DFT results

Formula  Symmetry  Case  Method  Remark  Result
TlCdZrF$_7$  Cmcm  $\mathrm{V_{F}}$[0] (site 4 of 4), pure-element reservoirs, 40-atom supercell  r²SCAN  doubtful: a label or description may not fit the structure that was computed  defect formation enthalpy ΔH$_f$ 5.64 eV
(001) CsZnBr$_3$ surface  C2/m  5.8 Å thin film  HSE06  -  calculated E$_g$ (direct) 5.490 eV
CuZn2Al  I4/mmm  -  PBEsol  -  density of states N(E) averaged over approximately E$_F$ ± 0.2 eV 0.320 states/eV per atom; average electron speed at the Fermi level 11.11 10⁵ m/s; VRH shear modulus G 16.67 GPa; Young's modulus (Voigt–Reuss–Hill average) 47.54 GPa; C$_{11}$ 148.5 GPa; C$_{12}$ 97.50 GPa
(11-20) YCo$_2$Zn surface  R3m  8.0 Å thin film  PBEsol  -  E$_{surf}$ 1.80 J/m²